{"compound": "amorphous Ge43Te33Se24", "method": "r2SCAN+rVV10", "remark": "a learned potential made the glass", "constant-volume specific heat (harmonic approximation, 100 K) [J/(g K)]": 0.203, "constant-volume specific heat (harmonic approximation, 150 K) [J/(g K)]": 0.234, "constant-volume specific heat (harmonic approximation, 200 K) [J/(g K)]": 0.248, "constant-volume specific heat (harmonic approximation, 250 K) [J/(g K)]": 0.256, "constant-volume specific heat (harmonic approximation, 300 K) [J/(g K)]": 0.260, "constant-volume specific heat (harmonic approximation, 400 K) [J/(g K)]": 0.264}
{"compound": "a-MgO-ZnO-Ga2O3-HfO2 (32.8 mol% ZnO, 21.5 mol% HfO2 and 13 mol% Ga2O3, balance MgO)", "method": "r2SCAN+rVV10", "remark": "a learned potential made the glass", "constant-volume specific heat (harmonic approximation, 100 K) [J/(g K)]": 0.188, "constant-volume specific heat (harmonic approximation, 150 K) [J/(g K)]": 0.284, "constant-volume specific heat (harmonic approximation, 200 K) [J/(g K)]": 0.358, "constant-volume specific heat (harmonic approximation, 250 K) [J/(g K)]": 0.414, "constant-volume specific heat (harmonic approximation, 300 K) [J/(g K)]": 0.454, "constant-volume specific heat (harmonic approximation, 400 K) [J/(g K)]": 0.504}
{"compound": "a-Si0.82B0.18OxNy (N/(N+O) = 0.31)", "method": "r2SCAN+rVV10", "remark": "a learned potential made the glass", "constant-volume specific heat (harmonic approximation, 100 K) [J/(g K)]": 0.230, "constant-volume specific heat (harmonic approximation, 150 K) [J/(g K)]": 0.383, "constant-volume specific heat (harmonic approximation, 200 K) [J/(g K)]": 0.519, "constant-volume specific heat (harmonic approximation, 250 K) [J/(g K)]": 0.637, "constant-volume specific heat (harmonic approximation, 300 K) [J/(g K)]": 0.738, "constant-volume specific heat (harmonic approximation, 400 K) [J/(g K)]": 0.893}
{"compound": "a-HfO2-Al2O3-La2O3-ZrO2 (19.9 mol% Al2O3, 17.8 mol% ZrO2 and 17.1 mol% La2O3, balance HfO2)", "method": "r2SCAN+rVV10", "remark": "a learned potential made the glass", "constant-volume specific heat (harmonic approximation, 100 K) [J/(g K)]": 0.151, "constant-volume specific heat (harmonic approximation, 150 K) [J/(g K)]": 0.226, "constant-volume specific heat (harmonic approximation, 200 K) [J/(g K)]": 0.285, "constant-volume specific heat (harmonic approximation, 250 K) [J/(g K)]": 0.329, "constant-volume specific heat (harmonic approximation, 300 K) [J/(g K)]": 0.362, "constant-volume specific heat (harmonic approximation, 400 K) [J/(g K)]": 0.405}
{"compound": "amorphous In51Ge29W20 oxide", "method": "r2SCAN+rVV10", "remark": "a learned potential made the glass", "constant-volume specific heat (harmonic approximation, 500 K) [J/(g K)]": 0.438, "constant-volume specific heat (harmonic approximation, 600 K) [J/(g K)]": 0.454}
{"compound": "a-As36Ge28S36", "method": "r2SCAN+rVV10", "remark": "a learned potential made the glass", "constant-volume specific heat (harmonic approximation, 500 K) [J/(g K)]": 0.410, "constant-volume specific heat (harmonic approximation, 600 K) [J/(g K)]": 0.414}
{"compound": "a-N22Ni50Ti28", "method": "r²SCAN", "remark": "a learned potential made the glass; the alloy has partly unmixed; some cells are partly ordered", "constant-volume specific heat (harmonic approximation, 500 K) [J/(g K)]": 0.510, "constant-volume specific heat (harmonic approximation, 600 K) [J/(g K)]": 0.520}
{"compound": "amorphous Hf44Y35Ti21 oxide", "method": "r2SCAN+rVV10", "remark": "a learned potential made the glass", "constant-volume specific heat (harmonic approximation, 100 K) [J/(g K)]": 0.148, "constant-volume specific heat (harmonic approximation, 150 K) [J/(g K)]": 0.226, "constant-volume specific heat (harmonic approximation, 200 K) [J/(g K)]": 0.286, "constant-volume specific heat (harmonic approximation, 250 K) [J/(g K)]": 0.330, "constant-volume specific heat (harmonic approximation, 300 K) [J/(g K)]": 0.362, "constant-volume specific heat (harmonic approximation, 400 K) [J/(g K)]": 0.402}
{"compound": "a-Al0.9Sc0.1OxNy (N/(N+O) = 0.27)", "method": "r2SCAN+rVV10", "remark": "a learned potential made the glass", "constant-volume specific heat (harmonic approximation, 500 K) [J/(g K)]": 0.982, "constant-volume specific heat (harmonic approximation, 600 K) [J/(g K)]": 1.03}
{"compound": "a-SnO2-Al2O3-In2O3 (26.8 mol% Al2O3 and 7.4 mol% In2O3, balance SnO2)", "method": "r2SCAN+rVV10", "remark": "a learned potential made the glass", "constant-volume specific heat (harmonic approximation, 100 K) [J/(g K)]": 0.164, "constant-volume specific heat (harmonic approximation, 150 K) [J/(g K)]": 0.260, "constant-volume specific heat (harmonic approximation, 200 K) [J/(g K)]": 0.339, "constant-volume specific heat (harmonic approximation, 250 K) [J/(g K)]": 0.400, "constant-volume specific heat (harmonic approximation, 300 K) [J/(g K)]": 0.447, "constant-volume specific heat (harmonic approximation, 400 K) [J/(g K)]": 0.509}
{"compound": "a-SiO2-GeO2-Al2O3 (26.7 mol% GeO2 and 11.1 mol% Al2O3, balance SiO2)", "method": "r2SCAN+rVV10", "remark": "a learned potential made the glass", "constant-volume specific heat (harmonic approximation, 500 K) [J/(g K)]": 0.848, "constant-volume specific heat (harmonic approximation, 600 K) [J/(g K)]": 0.898}
{"compound": "a-In2O3-Ga2O3-ZnO-SnO2 (30.8 mol% ZnO, 18.5 mol% Ga2O3 and 15.4 mol% SnO2, balance In2O3)", "method": "r2SCAN+rVV10", "remark": "a learned potential made the glass", "constant-volume specific heat (harmonic approximation, 500 K) [J/(g K)]": 0.470, "constant-volume specific heat (harmonic approximation, 600 K) [J/(g K)]": 0.484}